| Crystal | Symmetry | Case | Method | Remark | Result |
|---|---|---|---|---|---|
| ordered Ba₀.₂₅Sr₀.₇₅O | #221 | phosphorus substituting for oxygen (P_O) (next to 6 Sr), 1 out of 16 | BEEF-vdW | - | substitutional energy 5.59 eV |
| ScAu4 | I4/m | (001) surface, 4.0 Å film | r²SCAN | - | density of states within about 0.2 eV of the Fermi energy 0.505 states/eV per atom |
| vanadium nickel silicide (VNi₄Si₃) | #123 | - | BEEF-vdW | - | computed E_gap 0.00 eV |
| manganese iron silicide (Mn₃Fe₂Si₃) | #193 | magnesium substituting for manganese (Mg_Mn), 1 out of 12 | PBEsol | doubtful | density of states within about 0.4 eV of the Fermi energy 0.873 states/eV per atom; spin polarization P close to the Fermi level -0.88 %; net spin magnetic moment per cell 12.26 μB; largest atomic spin magnetic moment 2.780 μB |
| MgSc₂Pd₃ intermetallic | #123 | - | r²SCAN+rVV10 | - | density of states within about 0.2 eV of the Fermi energy 0.501 states/eV per atom |
| LaYAgZn intermetallic | #99 | - | PBEsol | without LO-TO splitting | highest Γ-point phonon frequency 139 cm-1 |
| tantalum dihydride(111) surface | #225 | 5.2 Å thin film | PBEsol | - | density of states within about 0.2 eV of the Fermi energy 0.552 states/eV per atom |
| ordered SnS₀.₅Se₁.₅ | #10 | nanosheet, 2-layer-thick film | r²SCAN+D3(BJ) | - | cleavage energy 0.30 J/m^2 |
| copper tin chloride (Cu₂SnCl₆) | #146 | nanosheet, number of layers: 1 | rVV10 | - | cleavage energy 0.29 J/m^2 |
| aluminum tetraoxycarbide | #36 | germanium substituting for oxygen (Ge_O) (site 2 of 3), 1 out of 16 | RS-DDH | - | computed HOMO-LUMO energy gap ΔEHL 1.498 eV |
| LaAuS2 | R-3m | - | r²SCAN | - | computed Eg^dir 2.832 eV |
| Au5CuSn6 | P-31m | - | LDA | - | ΔHf -0.09 eV per atom |
| Ti3Cu2Ga | P4/mmm | (110) surface, 7.9 Å film | LDA | - | WF 4.10 eV |
| Ta3AlC2 | P63/mmc | Mg substituting for Al, 1 in 8 | PBEsol | - | density of states within about 0.4 eV of the Fermi energy 0.242 states/eV per atom |
| Zr₄O₄TeS₃ | #107 | - | HSE06+D3 | - | cell volume per atom 16.9 Å3/atom |
| molybdenum triiodide | #59 | bromine substituting for iodine (Br_I) (site 2 of 4), 1 out of 24 | r²SCAN+rVV10 | - | net spin magnetic moment per cell 0.000 μB; largest atomic spin magnetic moment 2.205 μB |
| strontium tin selenide (SrSn₂Se₃) | #164 | (101̄0)-oriented surface, 11.1 Å thin film | HSE06 | - | ionization potential (IP) 5.11 eV |
| K3NaP2O6F2 | P-3m1 | neutral K vacancy (6-fold site), 28-atom cell | vdW-DF-cx | doubtful: the moment doesn't fit the electron count, so bands are partly filled on this k-mesh | net spin magnetic moment per cell 0.777 μB; largest atomic spin magnetic moment 0.141 μB |
| ScInSe2 | R3m | - | N12 | - | computed HOMO-LUMO energy gap ΔEHL 0.000 eV |
| zirconium bismuth arsenide (Zr₆Bi₂As) | #157 | indium substituting for bismuth (In_Bi), 1 out of 6 | r²SCAN+D3(BJ)+SOC | - | density of states within about 0.4 eV of the Fermi energy 0.658 states/eV per atom |
| beryllium cadmium selenide (Be₂CdSe₃) | #43 | (010)-oriented surface, 11.6 Å thin film | PBEsol+D3 | - | electron affinity (EA) 3.37 eV |
| Ag₄In₅ intermetallic | #12 | lead substituting for indium (Pb_In) (10-fold site), 1 out of 15 | LDA | - | density of states within about 0.4 eV of the Fermi energy 0.326 states/eV per atom |
| platinum selenide (PtSe) | #84 | neutral platinum monovacancy (V_Pt) (site 2 of 3), 32-atom supercell, Pt-rich conditions | WC | doubtful: it includes the strain energy of another functional's geometry | energy of formation 1.03 eV |
| InPbClI₂ | #63 | nanosheet, number of layers: 1 | N12-SX | - | computed E_gap 2.93 eV |
| iridium silicide (Ir₃Si) | #140 | (101)-oriented surface, 4.4 Å thin film | PBEsol | - | E_surf 2.57 J/m^2 |
| Fe₄Ni₅ intermetallic | - | (100) surface slab, around 11 Å thick, {110} surface in the parent cubic setting, substitutional Mn on the outermost Fe sites | r²SCAN | - | density of states within about 0.2 eV of the Fermi energy 0.733 states/eV per atom; spin polarization P close to the Fermi level -67.69 %; largest atomic spin magnetic moment 3.982 μB |
| Pt2B | P63/mmc | Au substituting for Pt, 1 in 16 | PBEsol | - | density of states within about 0.4 eV of the Fermi energy 0.471 states/eV per atom |
| HfSeTe | #12 | nanosheet, number of layers: 1 | MS0 | - | ionization potential (IP) 4.97 eV |
| Ca₈CuNi₃ intermetallic | #6 | - | r²SCAN | - | theoretical density 2.638 g/cm³; mean NN distance 2.741 Å; cell parameter a 6.014 Å; cell parameter along the b axis 4.023 Å; c 14.58 Å; β angle of the conventional unit cell 90.02 deg |
| ordered LaP₀.₂₅As₀.₇₅ | #65 | - | r²SCAN | - | ΔHf -1.85 eV per atom |
| ordered Si₀.₅Ge₀.₂₅Sn₀.₂₅ | #24 | neutral silicon-on-germanium antisite defect (Si_Ge), 32 atoms per supercell | revPBE0 | - | computed widest gap in the density of states around EF 1.461 eV; computed HOMO-LUMO energy gap ΔEHL 1.461 eV |
| indium hafnium selenide (In₂HfSe₃) | #11 | nanosheet, 2-layer-thick film | N12 | - | electron affinity (EA) 3.35 eV |